DFT results

[AM05] chalcopyrite AgAlS2 (I-42d), Lu substituting for Ag, 1 in 8 (remark: doubtful: the moment doesn't fit the electron count, so bands are partly filled on this k-mesh): M_tot per cell = 1.687 μB, maximum atom-resolved spin moment = 0.346 μB
[r2SCAN] As1 H1 Rb2 Zn1 (No. 11), aluminum on the zinc site, 1 of 6 replaced: M_tot per cell = 1 μB, maximum atom-resolved spin moment = 0.048 μB